Computed values

DFT-PBE predicts that O_N (next to 6 Zr) in Hf3Zr4N7 (space group P-1) (1/14 substitution) has an energy of substitution of -1.4 eV. DFT (LDA) predicts that Si_In (site 1 of 2) in InGaAlN3 (space group Cm) (1/6 substitution) (remark: doubtful: it includes the strain energy of another functional's geometry) has an energy of substitution of -1.8 eV.